First-principles data

r2SCAN predicts that K5RhO4F2 (Amm2) has an electron density of states mass of 12 m_e, an effective density of conduction states at 300 K of 1e+21 per cm³, a distance to the next conduction band of 0.22 eV, a hole mass of 12 m_e, a hole density of states mass of 15 m_e and an effective density of valence states at 300 K of 1.4e+21 per cm³.
r2SCAN+rVV10 gives cesium praseodymium actinium telluride (Cs₃PrAc₂Te₆) (C2/m) an electron density of states mass of 1.2 m_e, an effective density of conduction states at 300 K of 3.3e+19 per cm³, a distance to the next conduction band of 0.26 eV, a hole mass of 0.83 m_e, a hole density of states mass of 1.4 m_e and an effective density of valence states at 300 K of 4.4e+19 per cm³.
r2SCAN+rVV10 predicts that Ca₄Te₂SeS (P2/m) has an electron density of states mass of 0.81 m_e, an effective density of conduction states at 300 K of 1.8e+19 per cm³, a distance to the next conduction band of 0.02 eV, a hole mass of 0.63 m_e, a hole density of states mass of 0.87 m_e and an effective density of valence states at 300 K of 2e+19 per cm³.
r2SCAN+U predicts that Na₂MnSiO₄(CO₃) (P2₁/m) has an electron density of states mass of 26 m_e, an effective density of conduction states at 300 K of 3.3e+21 per cm³, a distance to the next conduction band of its spin of 0.02 eV, a hole mass of 4.1 m_e, a hole density of states mass of 7.4 m_e and an effective density of valence states at 300 K of 5.1e+20 per cm³.